Simulation summary

| compound | symmetry | system | functional | remark | result | observed |
|---|---|---|---|---|---|---|
| Ti3HfNb2GeSi2 | Amm2 | - | PET-MAD-S 1.6 (machine-learned potential) | - | lowest optical-branch frequency at the BZ center (negative for an imaginary mode) 121.1 cm⁻¹ | - |
| VMn2Si | P4/mmm | - | TM | - | E_f -0.56 eV per atom | - |
| Sn2Ge2SSe3 | I4/mmm | at 3 GPa | MACE-MPA-0 (machine-learned potential) | - | volume 23.4 Å^3/atom | - |
| Mg2SOCl2 | C2 | - | DFT-LDA | doubtful | directionally averaged hole effective mass (harmonic mean) 1.211 m_e | - |
| CeAuOS | Cmme | +5.4% shear strain between [010] and [001] | DFT (PBEsol) | doubtful | density of electronic states g(E) within roughly 0.2 eV on either side of the Fermi level 1.759 states/eV per atom | - |
| Ca4BiSe2Cl | I4/mmm | - | DFT-LDA | doubtful | electron effective mass 0.29 m_e | - |
| Co2AlSn | Cmcm | - | DFT (PBEsol) | - | density of electronic states g(E) within roughly 0.4 eV on either side of the Fermi level 0.520 states/eV per atom; spin polarisation of the electronic states near the Fermi level -0.89 %; highest spin magnetic moment among all atomic sites 0.639 μB; ΔE relative to the P4/mmm ordered structure (67% unlike pairs) -14.82 meV per atom | - |
| TaPt6Pb | Amm2 | +1% biaxial strain in the (100) plane | r2SCAN meta-GGA | - | a-axis lattice constant 7.905 Å; b-axis length 5.760 Å; unit-cell edge length c 17.53 Å; calculated density 19.45 g/cm^3; nearest-neighbor distance averaged over all atoms 2.753 Å; minimum distance from Pt to its nearest neighbors 2.700 Å | - |
| Mn3Ir4Ga | Pmmm | - | DFT (PBEsol) | doubtful | K0 256 GPa | - |
| BaMgCu2P2 | P-3m1 | +1.5% biaxial strain in the (10-10) plane | r2SCAN meta-GGA | - | computed electronic band gap 0.00 eV | - |
| CoPdSn6 | R-3 | - | SevenNet-0 (machine-learned potential) | doubtful: the cell is unstable against strain in DFT | C11 76.45 GPa; C12 60.44 GPa; C13 54.06 GPa; C33 71.80 GPa; C44 6.21 GPa | - |
| potassium ytterbium diselenide | P63/mmc | - | DFT (PBEsol) | - | C13 22.23 GPa; C33 71.53 GPa; C44 24.43 GPa; Voigt-Reuss-Hill Poisson ratio ν_VRH 0.240; isotropic aggregate VP 3.666 km/s; polycrystalline transverse sound velocity 2.144 km/s | - |
| AsS2 | C2/m | +1% uniaxial strain along [010] | optPBE-vdW | - | directionally averaged hole effective mass (harmonic mean) 0.451 m_e; energy relative to the unstrained structure 0.490 meV per atom; tension-positive uniaxial stress 0.670 GPa | - |
| GaTaO4 | Imm2 | - | DFT (PBEsol) | - | directionally averaged hole effective mass (harmonic mean) 2.410 m_e; GH 85.73 GPa; Young's modulus (Voigt–Reuss–Hill average) 226.8 GPa; highest Γ-point phonon frequency of the simulation cell 871.1 cm⁻¹; ΔE vs. Cmmm order 35.12 meV per atom; Voigt-Reuss-Hill Poisson ratio ν_VRH 0.323 | - |
| NaCl | R3m | +3% biaxial strain in the (11-20) plane, other dimensions held | mBJ | - | computed electronic band gap 8.71 eV | unstrained NaCl (cubic, Fm-3m): band gap = 8.8 eV |
| LuSc2InN4 | P2/m | - | MACE-MPA-0 (machine-learned potential) | without LO-TO splitting | top zone-centre optical mode 596 cm⁻¹ | - |
| Pb2Sn2MgS5 | R3m | at 4 GPa | DFT-LDA | - | density of electronic states g(E) within roughly 0.2 eV on either side of the Fermi level 0.030 states/eV per atom | - |
| Co4NiVS8 | R3m | +3% biaxial strain in the (0001) plane, other dimensions held | r2SCAN meta-GGA | - | nearest-neighbor distance averaged over all atoms 2.248 Å; minimum distance from Ni to its nearest neighbors 2.167 Å; distance from nickel to the furthest atom in its first coordination sphere 2.199 Å | - |
| Ti2Ta5 | R-3m | on the lattice of Ti2Mo5 | r2SCAN meta-GGA | - | nearest-neighbor distance averaged over all atoms 2.704 Å; average distance from the Ta site to its first coordination shell 2.863 Å | - |
| UReB3 | P63/mmc | +3.6% biaxial strain in the (0001) plane, other dimensions held | r2SCAN meta-GGA | - | lowest optical-branch frequency at the BZ center (negative for an imaginary mode) 115.8 cm⁻¹ | - |
| Pd7Tl | Fm-3m | - | DFT-LDA | - | density of electronic states g(E) within roughly 0.2 eV on either side of the Fermi level 1.366 states/eV per atom | - |
| Mg2Sc3AlO8 | R-3m | - | rigid-ion Morse (force field) | - | volume 11.4 Å^3/atom | - |
| Co8Ge | I4/mmm | - | r2SCAN meta-GGA | - | density of electronic states g(E) within roughly 0.2 eV on either side of the Fermi level 0.702 states/eV per atom; spin polarisation of the electronic states near the Fermi level -54.37 %; highest spin magnetic moment among all atomic sites 1.823 μB | - |
| NaFeAlH6 | P312 | -0.75% biaxial strain in the (0001) plane | B3LYP | - | computed lowest direct band-gap energy E_dir 3.552 eV | - |